Calculations on InIrO4 (space group P21/c, No. 14) with r2SCAN meta-GGA yield a net magnetic moment of 0.00 μB/atom.